Simulation summary

Formula & Space group & System & Theory & Remark & Result & observed \\
\hline
LaYNi2Ge4 & Amm2 & - & GGA-PBEsol & - & density of states N(E) averaged over approximately E$_F$ ± 0.2 eV 0.441 states/eV per atom & - \\
La-Co-Zn-Cd compound La$_4$Co$_2$ZnCd$_2$ & No. 6 & -3% biaxial strain parallel to (001) & GGA-PBEsol & - & volume per atom 23.1 Å³ per atom & - \\
NaBi2S3F & P21/m & - & HSE & - & strong-absorption onset (α = 10 μm⁻¹) 2.904 eV; optical reflectance for 589 nm light 28.67 %; n(589 nm) 3.305; k at 589 nm 0.000; n(193 nm) 1.279; k at 193 nm 2.139 & - \\
MnCdS2 & P-4m2 & on the lattice of MnCoS2 & rev-vdW-DF2 & - & optical reflectance for 589 nm light 29.61 %; n(589 nm) 3.171; k at 589 nm 0.789; n(193 nm) 2.616; k at 193 nm 1.845 & - \\
Nb-Co compound NbCo$_3$ & No. 139 & P = 4.5 GPa & GGA-PBEsol & - & a-axis lattice constant 3.575 Å; unit-cell parameter c 7.191 Å; crystal density 9.748 g/cm3; average distance from each atom to its closest neighbor 2.528 Å; smallest first-neighbour distance of niobium 2.528 Å; maximum first-shell Nb–neighbour separation r$_{max}$ 2.535 Å & - \\
Ag2ZnGa2S5 & Cm & -1% biaxial strain in the (001) plane & r²SCAN & - & a-axis lattice constant 19.88 Å; b-axis length 3.736 Å; unit-cell parameter c 5.871 Å; crystal density 4.619 g/cm3; average distance from each atom to its closest neighbor 2.317 Å; smallest first-neighbour distance of silver 2.503 Å & - \\
scandium silicide (ScSi$_2$) & No. 63 & - & r²SCAN & - & crystal density 3.314 g/cm3; average distance from each atom to its closest neighbor 2.572 Å; a-axis lattice constant 3.741 Å; b-axis length 14.76 Å; unit-cell parameter c 3.671 Å; average of the 8 shortest interatomic distances from the Si site 2.714 Å & - \\
Sc-Pt-Li compound Sc$_5$Pt$_4$Li & No. 123 & -1.6% biaxial strain parallel to (001) & PET-OMAD-S (machine-learned potential) & - & strain energy per atom 3.640 meV atom⁻¹; mean biaxial stress (tension positive) -1.959 GPa & - \\
sodium tantalum selenide (Na$_3$TaSe$_4$) & No. 121 & - & MACE-MPA-0 (machine-learned potential) & - & heat of formation -0.98 eV/atom & - \\
Ca4Cu8SiGeAs6 & I-42m & - & HSE & - & volume per atom 17.5 Å³ per atom & - \\
ordered Zr$_{0.25}$Ti$_{0.75}$Te$_2$ & No. 166 & - & r2SCAN+D3(BJ) & - & volume per atom 29.0 Å³ per atom & - \\
CN$_6$O & No. 62 & P = 4 GPa & r2SCAN+D3(BJ) & - & strong-absorption onset (α = 10 μm⁻¹) 3.837 eV; optical reflectance for 589 nm light 13.32 %; n(589 nm) 2.150; k at 589 nm 0.000; n(193 nm) 2.006; k at 193 nm 0.592 & - \\
lead selenide (PbSe) & No. 217 & - & evGW0@r2SCAN & - & calculated E$_g$ 3.33 eV & PbSe (Fm-3m): band gap 0.27 eV (approximate) \\
chromium nitride (Cr$_2$N) & No. 136 & - & HSE & doubtful: it includes the strain energy of another functional's geometry & relative total energy (P$\bar{3}$1m phase taken as zero) 68.81 meV atom⁻¹ & - \\
zirconium titanium tin sulfide (ZrTi$_2$SnS$_8$) & No. 12 & +3% shear deformation between [010] and [001] & DFT-LDA & - & density of states N(E) averaged over approximately E$_F$ ± 0.4 eV 0.227 states/eV per atom; strain energy per atom 1.122 meV atom⁻¹; shear component of the stress tensor 0.590 GPa & - \\
Rh-Pt-Ag-Al compound RhPtAgAl & No. 216 & P = 5 GPa & TM & - & volume per atom 14.6 Å³ per atom & - \\
indium yttrium aluminum nitride (InYAl$_2$N$_4$) & No. 156 & -3% biaxial strain parallel to (0001) & M06-2X & - & calculated direct band gap 5.174 eV & - \\
chromium platinum cobalt phosphide (CrPt$_4$CoP) & No. 123 & - & r²SCAN & - & density of states N(E) averaged over approximately E$_F$ ± 0.2 eV 0.616 states/eV per atom; spin polarisation near the Fermi level 55.56 %; maximum atom-resolved spin moment 3.064 μ_B & - \\
Co-Cu compound CoCu & No. 156 & - & r²SCAN & - & net spin moment 0.89 μB per atom & - \\
Na2UF8 & I4/mmm & +3.6% biaxial strain in (001), no Poisson relaxation & r2SCAN+D3(BJ)+SOC & - & strain energy per atom 5.586 meV atom⁻¹; mean biaxial stress (tension positive) 1.593 GPa & - \\
CuInOTe & P4/nmm & - & r²SCAN & - & density of states N(E) averaged over approximately E$_F$ ± 0.2 eV 0.318 states/eV per atom & - \\
V-Pd compound VPd$_3$ & No. 194 & - & HSE & - & net spin moment 0.52 μB per atom & - \\
HgZn$_4$SSe$_4$ & No. 119 & - & r²SCAN & - & reciprocal of the direction-averaged inverse hole effective mass 0.278 m0 & - \\
Mg$_3$STe$_2$ & No. 156 & - & GAM & - & volume per atom 31.0 Å³ per atom & - \\
scandium tin sulfide (Sc$_2$SnS$_4$) & No. 63 & - & GGA-PBEsol & - & heat of formation -1.52 eV/atom & - \\
Pb$_3$SnSeTe$_3$ & No. 160 & - & r²SCAN & doubtful & reciprocal of the direction-averaged inverse hole effective mass 0.109 m0 & - \\
Co-Cu compound CoCu$_6$ & No. 166 & - & MACE-MPA-0 (machine-learned potential) & - & arithmetic mean of the Voigt and Reuss shear moduli 51.08 GPa; E$_{Hill}$ 136.2 GPa; elastic modulus C$_{11}$ 233.7 GPa; elastic modulus C$_{12}$ 104.3 GPa; elastic modulus C$_{13}$ 75.75 GPa; elastic modulus C$_{33}$ 245.9 GPa & - \\
InVO$_4$-V & - & +2.4% equibiaxial strain in (001), other strain components zero & r²SCAN & - & reciprocal of the direction-averaged inverse hole effective mass 1.387 m0; strain energy per atom 13.98 meV atom⁻¹; mean biaxial stress (tension positive) 8.394 GPa & - \\
Mn-Pt-Co compound MnPtCo$_2$ & No. 123 & - & rMS-RPBEl & - & density of states N(E) averaged over approximately E$_F$ ± 0.2 eV 0.990 states/eV per atom; mean Fermi speed 3.462 10⁵ m/s; spin polarisation near the Fermi level -12.29 %; maximum atom-resolved spin moment 3.219 μ_B & - \\
ordered Sn$_{0.5}$Si$_{0.125}$Ge$_{0.375}$ & No. 160 & uniaxial strain ε = -0.75% along [0001] & MACE-MPA-0 (machine-learned potential) & - & volume per atom 28.5 Å³ per atom & - \\
NiWP2 & P63/mmc & - & GGA-PBEsol & - & elastic modulus C$_{33}$ 396.2 GPa; elastic modulus C$_{44}$ 160.9 GPa; Voigt-Reuss-Hill Poisson ratio ν$_{VRH}$ 0.264; longitudinal sound speed in the polycrystalline material 6.292 km/s; transverse acoustic velocity v$_T$ in polycrystalline form 3.565 km/s; Debye characteristic temperature from elastic data 499.4 K & - \\
IrTl$_2$PO$_8$ & No. 65 & - & DFT-LDA & - & density of states N(E) averaged over approximately E$_F$ ± 0.4 eV 0.344 states/eV per atom & - \\